At the r²SCAN+rVV10 level, the band of the Si-O stretch of O bonded to Mo and Si (mixed with the Mo-O stretch of O bonded to Mo and Si; one mode per cell) at the reacting site before the step O-MoOCl3* + H2S → O-MoOCl2(SH)* + HCl (earlier: MoOCl4 binds at O-H and loses Cl as HCl) on alpha-cristobalite SiO<sub>2</sub> (101) surface carrying 4.9 × 10¹⁴ single silanols/cm² (cell area 1.6 nm²) (remark: such values missed their lab check in r2SCAN+rVV10) shows an ω<sub>harm</sub> of 966 cm-1 and a harmonic vibrational frequency upon H-to-D isotopic substitution of 964 cm-1.